r2SCAN gives trigonal GaSn3I5Cl4 (space group P-3, trigonal) a bulk modulus of 7 GPa.

r2SCAN gives monoclinic iron cobalt arsenide Fe3CoAs8 (space group P2/m, monoclinic) a bulk modulus of 131 GPa.

r2SCAN gives KLi5Nb6O12 (space group P63/mmc) a bulk modulus of 164 GPa.

r2SCAN+rVV10 predicts that tetragonal silver mercury tin telluride Ag2HgSnTe4 (space group I-42m, tetragonal) has a bulk modulus of 44 GPa.

r2SCAN predicts that hexagonal calcium niobium oxide CaNb3O6 (space group P6_322, hexagonal) has a bulk modulus of 135 GPa.

r2SCAN gives Li6Ca3MgP2N8 (space group P1) a bulk modulus of 64 GPa.

r2SCAN gives cubic Lu-Cu-Ag compound Lu4Cu3Ag (space group Im-3m, cubic) a bulk modulus of 85 GPa.

r2SCAN predicts that orthorhombic yttrium magnesium silicide Y6Mg5Si4 (space group Immm, orthorhombic) has a bulk modulus of 56 GPa.

r2SCAN gives trigonal Ba-Tb-Rh-Ir compound BaTb2Rh3Ir3 (space group P-3m1, trigonal) a bulk modulus of 156 GPa.

r2SCAN predicts that YNi6Ge6 (space group P6/mmm) has a bulk modulus of 151 GPa.

r2SCAN+U gives tetragonal calcium copper fluoride CaCuF4 (space group I4/mcm, tetragonal) a bulk modulus of 88 GPa.

r2SCAN+rVV10 predicts that orthorhombic Bi2O2(TeO3) (space group Aem2, orthorhombic) has a bulk modulus of 54 GPa.

r2SCAN predicts that monoclinic Ni-Sn compound Ni5Sn (space group C2/m, monoclinic) has a bulk modulus of 188 GPa.

r2SCAN gives monoclinic TlAlTiGeO6 (space group C2, monoclinic) a bulk modulus of 14 GPa.

r2SCAN predicts that tetragonal barium tin sulfide Ba3SnS5 (space group P4/ncc, tetragonal) has a bulk modulus of 29 GPa.

r2SCAN gives tetragonal calcium lutetium oxide CaLu2O4 (space group P4_122, tetragonal) a bulk modulus of 138 GPa.